Calculated properties

PBEsol predicts that the (100) surface of Ni8In in I4/mmm (7.6 Å film) has a net magnetic moment μ of 0.47 Bohr magnetons per atom.
HSE12s predicts that the (11-20) surface plane of ordered CaAuP0.5Sb0.5 in P3m1 (t_film = 4.4 Å) (remark: doubtful: this k-mesh is coarse for a metal) has a valence band maximum below the vacuum level of 3.86 eV.
LDA gives InMg2SrGe in I4mm a density of states within about 0.2 eV of the Fermi energy of 0.282 states/eV per atom.
r2SCAN gives a neutral native cobalt interstitial in Al5Co in I4/mcm (simulation box of 24 atoms) a density of states within about 0.4 eV of the Fermi energy of 0.328 states/eV per atom.